{"compound": "tetragonal ThAsSe", "space_group": "No. 129", "system": "partner: MgO(001), face: (0 0 1)", "method": "r2SCAN", "r2SCAN-calculated adhesion work W_adh at the interface with MgO(001) [J/m²]": 0.12, "wetting ratio on MgO(001) (r2SCAN)": 0.15, "γ_int with MgO(001) (r²SCAN) [J/m²]": 1.39}